Simulation summary

CaRuO4 (I41/amd) (-3% biaxial strain in the (001) plane) was studied in DFT-PBEsol, where its magnetic moment equals 0.0 Bohr magnetons per atom. monoclinic Ga3Al5PAs7 (Pm) (at the lattice parameters of In3Al5PAs7) was studied in PBE0-1/3, where its strong-absorption onset (α = 10 μm⁻¹) equals 3.663 eV, its reflectance at 589 nm equals 24.01 %, its optical constant n at 589 nm equals 2.922, its k at 589 nm equals 0.000, its optical constant n at 193 nm equals 2.585 and its k at 193 nm equals 3.333. Within EAM (force field), monoclinic Fe3CoPd2 (C2/m) is found to have a bulk modulus B0 of 165 GPa. Ga2P2Se3Te3 (P2/m) was studied in rVV10, where its theoretical VBM–CBM gap equals 0.0 eV. monoclinic PbCuF4 (C2/m) was studied in DFT-PBEsol (remark: without LO-TO splitting), where its highest Γ-point phonon frequency equals 465 cm-1. Ir7Ni (Fm-3m) was studied in DFT (LDA), where its electronic density of states near the Fermi level (within about 0.2 eV) equals 1.356 states/eV per atom and its spin polarization ratio near the Fermi energy equals 3.12 %. monoclinic CoPt2Ni8 (C2/m) (ε_biax = +0.5% in the (010) plane) was studied in DFT-PBEsol, where its electronic density of states near the Fermi level (within about 0.4 eV) equals 1.383 states/eV per atom, its spin polarization ratio near the Fermi energy equals -57.88 %, its largest on-site spin moment equals 1.885 μB, its strain energy Es equals 0.495 meV per atom and its average in-plane stress (tensile positive) equals 1.299 GPa. Within DFT (r2SCAN), rhombohedral MgZn4SSe4 (R3m) (ε_biax = -0.75% in the (10-10) plane) is found to have a lattice parameter c of 48.83 Å, a volumetric mass density of 4.674 g/cc, a mean NN distance of 2.419 Å, a minimum distance from Se to its nearest neighbors of 2.437 Å, a maximum distance from Se to its first-shell neighbors of 2.560 Å and a strain perpendicular to the (10-10) plane of 0.615 %. monoclinic Sr2SnH8 (C2/m) (ε_biax = +2% in the (001) plane) was studied in DD-r²SCANH, where its theoretical direct gap Eg,dir equals 4.384 eV. Within hybrid DFT (HSE06), tetragonal TaW4Cr4 (I4/mmm) (at 12 GPa) is found to have an electronic density of states near the Fermi level (within about 0.2 eV) of 0.380 states/eV per atom. Within PET-OMat-S (machine-learned potential), tetragonal MgCoMn2B (P4/mmm) is found to have a mean atomic volume of 13 A^3/atom. Within WC, cubic Ca2AlTaO6 (Fm-3m) is found to have a mean atomic volume of 11 A^3/atom.